Computed values

Q: What does AM05 give for TlBiTeSe (C2/m, no. 12)?
A: The average volume per atom is 32.2 Å3/atom.

Q: What does MACE-MPA-0 (machine-learned potential) give for Ni₇Al₂Ge₂ (P-6m2, no. 187) (-2.25% biaxial strain in the (0001) plane)?
A: The average volume per atom is 12.1 Å3/atom.